Calculated properties

- MgZnSSe in Pm, biaxially strained by -1.6% in the (001) plane: hybrid DFT (HSE06) theoretical energy gap 3.11 eV
- BeSiSb₂ in Amm2: DFT-PBEsol bulk modulus B 60 GPa
- VSnS₃Se in Ima2, biaxially strained by -1% in the (001) plane: DFT-PBEsol net spin moment 0.15 μB/atom
- tin copper sulfide (Sn₂Cu₅S₇) in C2: HSEsol theoretical energy gap 0.00 eV; vs observed: Sn2Cu5S7 (C2): optical gap = 1.45 eV (film, 298 K, slight Cu2-xS impurity, Tauc plot)